DFT results

According to HSE06 hybrid DFT, Cr on Al's site in wurtzite AlN (P63mc) (charge -1, spin 2, about C3v symmetry, nucleus: Al with 4 N at 1.88 to 1.90 Å, 5.36 Å from the atom with the most spin, mean of 6 alike) has a quadrupole coupling constant CQ(²⁷Al) of 1.95 MHz, a nuclear quadrupole coupling asymmetry η of 0.48 and an integrated spin magnetization in the atom's Voronoi volume of 0.000 electrons.